| crystal | case | functional | mean length of the bonds involved in the stretch [Å] | bond-parallel Cartesian force constant k<sub>∥</sub> between the two bonded atoms [eV/Å²] | hydrogen-bonded H···O separation [Å] |
|---|---|---|---|---|---|
| (101) surface of α-cristobalite SiO<sub>2</sub> with 4.9 Q³ silanols/nm² | band of the O-H stretch of hydrogen-bonded OH bonded to Si (one mode per cell) at the reacting site before the step O-Hf(OMe)3* → O-HfH(OMe)2* + H2C=O (earlier: Hf(OMe)4 monomer binds at O-H and loses OMe as MeOH), lateral cell size 1.6 nm² | r²SCAN+rVV10 | 0.981 | 40.6 | 1.81 |